DFT results

Q: What does LDA (VWN) give for VS2 (vanadium disulfide) (#166) (under biaxial strain of -0.8% in the (0001) plane)?
A: The D(E) averaged from about 0.2 eV below to about 0.2 eV above EF is 0.716 states/eV per atom, the average electron speed at the Fermi level is 3.150 10⁵ m/s and the largest on-site spin moment is 0.000 μB.

Q: What does rev-vdW-DF2 give for HfTaGaC (P-3m1) (-0.5% biaxial strain in the (11-20) plane)?
A: The D(E) averaged from about 0.2 eV below to about 0.2 eV above EF is 0.288 states/eV per atom.